First-principles data

DFT (r2SCAN) gives an In atom (bonded to 5 O; 2.93 Å from the defect) at interstitial H (charge -1; as a hydroxyl; nearest metals Ga at 2.4 Å, In at 2.5 Å, In at 2.7 Å, In at 2.9 Å and In at 3.1 Å) in amorphous InGaZnO4 (remark: such values missed their lab check, which had only other elements; a learned potential made the glass; metals trap two of the electrons, and in HSE06 such forms are almost never as stable as charge +1; includes a lasting rearrangement of the glass; the sign means little, as η is near 1) an indium-115 quadrupolar coupling C_Q of -136 MHz and an asymmetry parameter of the nuclear quadrupole interaction of 0.97.